## amorphous HfO2 with 6.7 OH per nm², reaction O-H* + Hf(MeCp)2Me(OMe) → O-Hf(MeCp)2(OMe)* + CH4 (Hf(MeCp)2Me(OMe) = methoxo(methyl)bis(methylcyclopentadienyl)hafnium) at a full inhibitor layer of aniline (bound by aniline + OH* → C6H6N* + H2O; 4.2 per nm²), 1.19 nm² cell, gas at 10 Pa
transition-state theory on r²SCAN+rVV10 results
remark: not checked against measurements; a surface atom is drawn up, over an unknown barrier; from a constrained structure, not a true saddle; one patch of a glass that a learned potential made; with estimated vibrations
log10 of the pre-exponential factor for the reaction from the adsorbed state in s⁻¹ at 250 °C: 10.1
log k (base 10, k in s⁻¹) for the surface reaction from the adsorbed state at 250 °C: -24.8

## amorphous Si3N4 with 4.3 NH2 and 4.3 NH per nm², reaction N-H* + Hf(NMe2)4 → N-Hf(NMe2)3* + HNMe2 (Hf(NMe2)4 = tetrakis(dimethylamido)hafnium) at a full inhibitor layer of butyltrihydroxysilane (bound by Si(nBu)(OH)3 + NH2* → SiC4H11O3* + NH3; 3.4 per nm²), less one molecule per cell,, 1.16 nm² cell, gas at 10 Pa
transition-state theory on r²SCAN+rVV10 results
remark: not checked against measurements; an unconfirmed saddle; its edge-sharing tetrahedra may be unusually reactive; one patch of a glass that a learned potential made; the reference layer relaxed to a lower form; the slab has a lower form; with estimated vibrations
log10 of the pre-exponential factor for the reaction from the adsorbed state in s⁻¹ at 250 °C: 8.6
log k (base 10, k in s⁻¹) for the surface reaction from the adsorbed state at 250 °C: -4.3

## clean Ru(0001), reaction [C4H9S]* + RuCp2 → C5H5* + [C4H9S]Ru(C5H5) (RuCp2 = bis(cyclopentadienyl)ruthenium) at a full inhibitor layer of butanethiol (bound by BuSH → C4H9S* + ½ H2; 5.7 per nm²), less one molecule per cell,, surface cell area 1.57 nm², p = 10 Pa
transition-state theory on r²SCAN+rVV10 results
remark: not checked against measurements; from a constrained structure, not a true saddle; includes a rearrangement of the surface; the top may be a constrained point on the way into the layer; with estimated vibrations
log10 of the pre-exponential factor for the reaction from the adsorbed state in s⁻¹ at 250 °C: 12.1
log k (base 10, k in s⁻¹) for the surface reaction from the adsorbed state at 250 °C: -13.8

## clean Co(0001), reaction Ru(tmm)(CO)3 → Ru(tmm)(CO)2* + CO* (Ru(tmm)(CO)3 = tricarbonyl(trimethylenemethane)ruthenium) at a full inhibitor layer of acetylacetone (enol) (bound by Hacac → C5H7O2* + ½ H2; 2.7 per nm²), less one molecule per cell,, surface cell area 1.47 nm², p = 10 Pa
transition-state theory on r²SCAN+rVV10 results
remark: not checked against measurements; a higher saddle may lie on the way; from a constrained structure, not a true saddle; with estimated vibrations
log10 of the pre-exponential factor for the reaction from the adsorbed state in s⁻¹ at 250 °C: 13.1
log k (base 10, k in s⁻¹) for the surface reaction from the adsorbed state at 250 °C: 7.3

## clean W(110), reaction AlEt3 → AlEt2* + Et* (AlEt3 = triethylaluminium) at a full inhibitor layer of aniline (bound by aniline → C6H6N* + ½ H2; 2.0 per nm²), less one molecule per cell,, surface cell area 1.48 nm², p = 10 Pa
transition-state theory on r²SCAN+rVV10 results
remark: not checked against measurements; an unconfirmed saddle; with estimated vibrations
log10 of the pre-exponential factor for the reaction from the adsorbed state in s⁻¹ at 250 °C: 13.0
log k (base 10, k in s⁻¹) for the surface reaction from the adsorbed state at 250 °C: 11.3

## amorphous Al₂O₃ with 7.2 OH/nm², reaction AlMe3 → AlMe2* + Me* (AlMe3 = trimethylaluminium) at a full inhibitor layer of bis(dimethylamino)dimethylsilane (bound by SiMe2(NMe2)2 + H* → SiC4H12N* + C2H7N; 1.8 per nm²), less one molecule per cell,, surface cell area 1.11 nm², p = 10 Pa
transition-state theory on r²SCAN+rVV10 results
remark: not checked against measurements; one patch of a glass that a learned potential made; the slab has a lower form; with estimated vibrations
log10 of the pre-exponential factor for the reaction from the adsorbed state in s⁻¹ at 250 °C: 12.8
log k (base 10, k in s⁻¹) for the surface reaction from the adsorbed state at 250 °C: 8.8

## amorphous SiO₂ with 4.1 OH/nm², reaction O-H* + Hf(MeCp)2Me(OMe) → O-Hf(MeCp)2(OMe)* + CH4 (Hf(MeCp)2Me(OMe) = methoxo(methyl)bis(methylcyclopentadienyl)hafnium) at a full inhibitor layer of trimethoxy(propyl)silane (bound by Si(nPr)(OMe)3 + H* → SiC5H13O2* + CH4O; 2.8 per nm²), less one molecule per cell,, surface cell area 1.45 nm², p = 10 Pa
transition-state theory on r²SCAN+rVV10 results
remark: not checked against measurements; an unconfirmed saddle; one patch of a glass that a learned potential made; the slab has a lower form; with estimated vibrations
log10 of the pre-exponential factor for the reaction from the adsorbed state in s⁻¹ at 250 °C: 12.0
log k (base 10, k in s⁻¹) for the surface reaction from the adsorbed state at 250 °C: 2.1

## bare Cu(111), reaction [C5H4N]* + HfI4 → I* + [C5H4N]HfI3* at a full inhibitor layer of pyridine (bound by pyridine → C5H4N* + ½ H2; 4.7 per nm²), 1.48 nm² cell, gas at 10 Pa
transition-state theory on r²SCAN+rVV10 results
remark: not checked against measurements; a higher saddle may lie on the way; from a constrained structure, not a true saddle; with estimated vibrations
log10 of the pre-exponential factor for the reaction from the adsorbed state in s⁻¹ at 250 °C: 12.7
log k (base 10, k in s⁻¹) for the surface reaction from the adsorbed state at 250 °C: -10.5

## bare Mo(110), reaction MoO2Cl2 → MoO2Cl* + Cl* at a full inhibitor layer of hexafluoroacetylacetone (enol) (bound by Hhfac → C5HO2F6* + ½ H2; 2.6 per nm²), 1.54 nm² cell, gas at 10 Pa
transition-state theory on r²SCAN+rVV10 results
remark: not checked against measurements; from a constrained structure, not a true saddle; the top may be a constrained point on the way into the layer; with estimated vibrations
log10 of the pre-exponential factor for the reaction from the adsorbed state in s⁻¹ at 400 °C: 11.8
log k (base 10, k in s⁻¹) for the surface reaction from the adsorbed state at 400 °C: -1.3

## bare TiN(100) surface, reaction [C5H7O2]* + Ru(EtCp)(dmpd) → dmpd* + [C5H7O2]Ru(EtCp)* (Ru(EtCp)(dmpd) = (2,4-dimethylpentadienyl)(ethylcyclopentadienyl)ruthenium) at a full inhibitor layer of acetylacetone (enol) (bound by Hacac → C5H7O2* + ½ H2; 3.4 per nm²), surface cell area 1.78 nm², p = 10 Pa
transition-state theory on r²SCAN+rVV10 results
remark: not checked against measurements; from a constrained structure, not a true saddle; its electronic state is in doubt; with estimated vibrations
log10 of the pre-exponential factor for the reaction from the adsorbed state in s⁻¹ at 250 °C: 13.6
log k (base 10, k in s⁻¹) for the surface reaction from the adsorbed state at 250 °C: -49.1

## Cu₂O(100) with 5.6 bridging OH/nm² (model of native copper oxide), reaction butanal → C4H7O* + H* (by C-H scission), surface cell area 1.43 nm², p = 10 Pa
transition-state theory on r²SCAN+rVV10 results
remark: this method missed its lab check on sticking probabilities; with estimated vibrations
log10 of the pre-exponential factor for the reaction from the adsorbed state in s⁻¹ at 250 °C: 11.7
log k (base 10, k in s⁻¹) for the surface reaction from the adsorbed state at 250 °C: -1.6